Simulation summary

formula	symmetry	case	theory	remark	result	measured
tetragonal Au1 Cs2 H5	I4mm, No. 107	-	DFT-PBEsol	-	volume per atom 22 Å³/atom	-
hexagonal Au1 Nd2 Si2 Zn1	P-6m2, No. 187	at 6 GPa	DFT (r2SCAN)	-	average DOS within approximately ±0.2 eV of the Fermi level 1.513 states/eV per atom; spin polarization near the Fermi level 93.04 %; largest on-site spin moment 3.071 μB	-
La2LiZnSi2	P-6m2	-	DFT-PBEsol	without LO-TO splitting	maximum zone-center phonon frequency (no LO-TO splitting) 467 cm^-1	-
orthorhombic Ir2 Ta1	Cmcm, No. 63	-	optPBE-vdW	-	calculated E_g 0.0 eV	-
tetragonal Ru1 Ta4 W1	P4/mmm, No. 123	-	MACE-MPA-0 (machine-learned potential)	-	formation energy -0.2 eV per atom	-
tetragonal Al2 Rh1 Ru3 Ti2	P4/mmm, No. 123	-	DFT (r2SCAN)	-	formation energy -0.9 eV per atom	-
orthorhombic Hf1 N4 Nb2 W1	Pmm2, No. 25	-	DFT-PBEsol	-	intrinsic resistivity at 300 K 33 μΩ·cm	-
orthorhombic Ag2 Se2 Sn1 Te1	Cmc2_1, No. 36	-	mBJ	-	electron effective mass m* 0.12 m_0	-
Cu2ZrAs2	P-3m1	-	SG4	-	volume per atom 17 Å³/atom	-
rhombohedral Cr3 Fe1 Mo2	R-3m, No. 166	at 12 GPa	DFT (r2SCAN)	-	ΔV/V_0 -3.850 %	-
tetragonal ordered Sn0.75Ge0.25O2	P-4m2, No. 115	+2% biaxial strain in the (110) plane	DFT-PBEsol	-	volume per atom 13 Å³/atom	-
L12 Fe3Ge	-	-3% uniaxial strain along [111]	DFT (r2SCAN)	-	magnetization M 1.9 Bohr magnetons per atom	unstrained Fe3Ge (cubic, Pm-3m): saturation moment per atom 1.65 μB
tetragonal Al1 Mn1 Pb1	I4mm, No. 107	-	DFT (LDA)	doubtful: it relaxed to a cell whose proportions differ from the given one's by over 8%	lowest optical phonon frequency at Γ (imaginary shown as negative) 59.26 cm^-1	-
rhombohedral Ag1 Br2 Li4 N1	R-3m, No. 166	-	DFT-PBEsol	-	electron effective mass m* 0.24 m_0	-
rhombohedral Al1 Nb1 Ta1 V3	R3m, No. 160	-	DFT-PBEsol	-	average DOS within approximately ±0.4 eV of the Fermi level 1.057 states/eV per atom; ω_max(Γ) of the simulation cell 462.5 cm^-1; formation energy referenced to the R-3m phases of Nb2V3Al and Ta2V3Al 0.433 meV/atom	-
tetragonal N4 Nb2 Ta1 Ti1	P4mm, No. 99	-	OFR2	-	volume per atom 10 Å³/atom	-
scheelite zirconium germanate	-	-1.5% biaxial strain in the (001) plane	DSH	-	calculated E_g 7.2 eV	-
orthorhombic cobalt metasilicate	Pmma, No. 51	-	B1WC	-	calculated E_g 2.8 eV	-
tetragonal Sc1 Ti1 Y1	I4mm, No. 107	on the lattice of YScZr	DFT-PBEsol	-	average DOS within approximately ±0.2 eV of the Fermi level 1.842 states/eV per atom; mean Fermi speed 1.917 10⁵ m/s; orientationally averaged unscreened plasma frequency 3.023 eV; basal-plane Drude plasma energy ħω_p 3.346 eV; ω_p ∥ c 2.243 eV; ρ × λ (directional average) 12.55 10⁻¹⁶ Ω m²	-
rhombohedral Cd3 Ge1 I8	R-3m, No. 166	+1% biaxial strain in the (0001) plane	HISS	-	calculated lowest direct band-gap energy E_dir 3.501 eV	-
tetragonal Br4 O4 Sm3 Y1	I4mm, No. 107	-	hybrid DFT (HSE06)	doubtful: it relaxed to a cell whose proportions differ from the given one's by over 8%	calculated E_g 3.4 eV	-
cubic Al1 Co1 Nb1 Ni1	F-43m, No. 216	-	optB86b-vdW	-	calculated E_g 0.0 eV	-
monoclinic Cl2 H4 Lu1 S4 Y1	Pm, No. 6	-	DFT (r2SCAN)	-	mean clamped-ion dielectric constant 3.962; static refractive index n(0) averaged over directions 1.991	-
Hg4SSe2Te	Cmmm	-	DFT-PBEsol	-	formation energy -0.1 eV per atom	-